Simulation summary

Calculations on monoclinic BiIMnSe2 [C2/m, no. 12] with GW (G0W0@r2SCAN) (remark: not the ground state) yield a theoretical widest band gap in the vicinity of the Fermi level of 1.599 eV and a theoretical highest occupied to lowest unoccupied eigenvalue gap of 1.599 eV.
With hybrid DFT (HSE06), we obtain for a substitutional Se impurity at the As site (site 3 of 4) in rhombohedral As4Ga7P3 [R3m, no. 160] (dopant: Se, 25%) a theoretical widest band gap in the vicinity of the Fermi level of 0.475 eV and a theoretical highest occupied to lowest unoccupied eigenvalue gap of 0.000 eV.